Simulation summary

SrSnSeS [P4mm, tetragonal], gap: own, wavelength: 589, thickness: 500 by r2SCAN with independent particles and r2SCAN+rVV10's gap, at long wavelengths -> index of refraction n(λ → ∞) at the independent-particle level 4.04, long-wavelength birefringence in the independent-particle approximation 1.576